First-principles data

1. monoclinic CoAlCl6 (C2/c): optB88-vdW E$_{f}$ -1.6 eV/atom
2. Al$_{2}$In$_{2}$Li$_{4}$S$_{5}$Se$_{3}$ (P1): r²SCAN (remark: doubtful: it includes the strain energy of another functional's geometry) E$_{f}$ -1.3 eV/atom
3. Ir$_{2}$MgO$_{6}$ (Cmmm): MS1 (remark: doubtful: it includes the strain energy of another functional's geometry) E$_{f}$ -1.2 eV/atom
4. AgCaO$_{2}$ (P4/mmm): HSE (remark: doubtful: it includes the strain energy of another functional's geometry) E$_{f}$ -1.4 eV/atom
5. BiIn$_{5}$Se$_{9}$ (Cm): r2SCAN+D3(BJ) E$_{f}$ -0.6 eV/atom
6. Ag$_{6}$NbPS$_{8}$ (P$\bar{4}$m2): r²SCAN E$_{f}$ -0.4 eV/atom
7. Al$_{7}$CaIr$_{2}$ (I4/mmm): optB88-vdW (remark: doubtful: it includes the strain energy of another functional's geometry) E$_{f}$ -0.6 eV/atom
8. FePt$_{2}$Zn (P4/mmm): PET-OMat-S (machine-learned potential) E$_{f}$ -0.4 eV/atom
9. BaNb$_{7}$O$_{9}$ (P4/mmm): BEEF-vdW (remark: doubtful: it includes the strain energy of another functional's geometry) E$_{f}$ -2.3 eV/atom
10. Co$_{3}$Fe$_{4}$Pd (I4/mmm): r²SCAN (remark: doubtful: it includes the strain energy of another functional's geometry) E$_{f}$ -0.1 eV/atom
11. LaO$_{6}$Pb$_{2}$Ta (C2/m): vdW-DF2 (remark: doubtful: it includes the strain energy of another functional's geometry) E$_{f}$ -2.6 eV/atom
12. In7NP6 (R3m): GGA-PBEsol E$_{f}$ -0.1 eV/atom